## C9H6Cu3O9 (P21/m)
r2SCAN+rVV10 results
V/N: 10 A^3/atom

## K2HoWO4(PO4) (Ibca)
r²SCAN results
electron effective mass along a: 2.1 mₑ
effective electron mass in the b direction: 6.1 mₑ
electron effective mass along c: 26 mₑ

## Hf3GeO8 (P-43m)
r²SCAN results
electron density-of-states effective mass: 2.6 mₑ
effective DOS Nc (T = 300 K): 1e+20 per cm³
E_CB2 − E_CB1: 0.00 eV
hole effective mass mp*: 5.0 mₑ
hole density-of-states effective mass: 21 mₑ
effective density of states in the valence band at 300 K: 2.5e+21 per cm³

## trigonal RbInZrF6 (rubidium indium zirconium fluoride) (#163)
r²SCAN results
electron occupation of the 4d subshell per zirconium atom: 1.5
occupied Zr 4d band centre relative to the VBM: -5.03 eV
electron occupation of the 2p subshell per fluorine atom: 5.6
occupied F 2p band centre relative to the VBM: -4.02 eV

## monoclinic La6GeAs3P2 (#12)
r2SCAN+rVV10 results
unscreened plasma frequency: 2.10 eV
rms Fermi velocity ⟨v_F²⟩^(1/2): 3.14 ×10⁵ m/s
ρ0 × λ: 38.8 ×10⁻¹⁶ Ω m²
lowest Drude plasma frequency: 1.84 eV
highest plasma frequency ωp in any direction: 2.26 eV
figure of merit ρλ along the optimal transport axis: 34.9 ×10⁻¹⁶ Ω m²

## tetragonal Y2Ru3RhSi4 (yttrium ruthenium rhodium silicide) (#115)
r²SCAN results
remark: metallic, and in good metals electrons carry most of the heat
Pugh's ratio B/G: 1.74
compressional wave velocity: 6.37 km s⁻¹
transverse sound velocity: 3.64 km s⁻¹
Debye velocity: 4.04 km s⁻¹
Debye temperature TD: 473 K
amorphous limit of the lattice thermal conductivity: 1.2 W/m·K

## NaFe3Al6Si6O21(BO3)3F (R3m)
r2SCAN+U results
theoretical bandgap: 2.7 eV

## CaTeO3 (P21)
HSE results
theoretical bandgap: 4.4 eV

## cubic Rb2NaTmCl6 (rubidium sodium thulium chloride) (#225)
r2SCAN+rVV10 results
modulus of elasticity in shear: 14.2 GPa
elastic modulus (E): 36.0 GPa
transverse contraction ratio: 0.26
crystallographic density Dx: 3.34 g/cc
incompressibility K: 25.5 GPa
universal anisotropy index A^U: 0.77

## tetragonal Nb-Ru-Al compound NbRu3Al2 (#123)
r²SCAN results
interband imaginary permittivity ε″ at 3 eV: 23
interband imaginary permittivity ε″ at 5 eV: 14

## monoclinic FePd3As2 (iron palladium arsenide) (#12)
r²SCAN results
DOS(EF): 0.28 per eV per atom

## trigonal BaSr(SO4)2 (#164)
r²SCAN results
pressure derivative of the band gap: 17.9 meV/GPa
theoretical change in band gap per unit volumetric strain: -0.95 eV
theoretical slope of the minimum direct gap vs. ln(V/V0): -0.95 eV
incompressibility K: 52.9 GPa

## triclinic RbOsHBr6 (#1)
r2SCAN+rVV10 shifted to the HSE06 gap results
theoretical onset–gap separation (E_onset − E_gap): 0.04 eV
lowest photon energy with direct absorption coefficient α_dir ≥ 10 μm⁻¹: 2.37 eV
direct absorption coefficient at 589 nm: 3.7 per μm
photovoltaic efficiency limit of a 0.5 μm film from direct optical transitions: 24.1 %

## rhombohedral Mg-Cu-Au-Zn compound MgCuAu4Zn2 (#166)
r²SCAN results
Fermi-level DOS including spin-orbit effects: 0.26 per eV per atom

## K2NdPmTe4 (P2/m)
r2SCAN+rVV10 results
effective mass of electrons: 0.49 mₑ

## EuSiF6 (R-3m)
r²SCAN results
formation enthalpy: -3.7 eV per atom